Simulation summary

## Pb4Bi2O (space group I4/mmm)
vdW-DF-cx results
bulk modulus: 50 GPa